Simulation summary

the Si-O hydrolysis step in acidic wet etching of SiO₂ (modeled by the SiF₃-OSiH₃ cluster) with aqueous H₃O⁺ (4 added explicit waters, c(etchant) = 1 mol/L, along the associative path) was studied in ωB97M-V/C-PCM//B3LYP-D4 (remark: this method missed its lab check; probably too high, as the hydronium must stay beside the bond), where its activation free energy at 25 °C (largest rise from the reactants or any earlier minimum) equals 68.6 kJ mol⁻¹ and its log10 of the reaction rate per bond in 1/s from the Eyring equation at 25 °C with 1 M etchant equals 0.8. Within HSE06 (relaxed in HSE06), an O vacancy holding one H in amorphous In-Sn-Zn oxide (In:Sn:Zn = 4:1:1) (remark: a learned potential made the glass; not checked against measurements; the RPA puts such levels lower in energy; some of its traps are shallow in r2SCAN, and may ionise in a larger cell; leaves out sites that trap nothing; at some sites another trap is over 1 eV lower) is found to have a standard deviation over sites of the Fermi level at which charge states +1 and -1 have equal formation energy of 0.35 eV.